Computed values

Within DFT-PBEsol, a two-dimensional crystal of GeSeTe (biaxial strain ε<sub>∥</sub> = -1%) (remark: doubtful) is found to have an E<sub>vac</sub> − E<sub>F</sub> of 5.03 eV.